First-principles data

crystal	symmetry	system	method	result
B2NP	P3m1	-	r2SCAN	electron effective mass 0.40 mₑ
KTlS	P3m1	-	PBEsol	V/N 31.0 A^3/atom
CdSn	Pm-3m	-	vdW-DF3-opt2	formation energy from the elements 0.08 eV per atom
Ca2AlF8	C2/m	under +1.5% shear between [100] and [010]	optB88-vdW	density of electronic states g(E) within roughly 0.4 eV on either side of the Fermi level 1.059 states/eV per atom